DFT results

Cs2SnBrCl2I3 in Cm / LDA / m_h* (harmonic average over directions): 0.780 m0
HfSeS in P2/m, no. 10 / HSE03 / calculated electronic band gap: 0.9 eV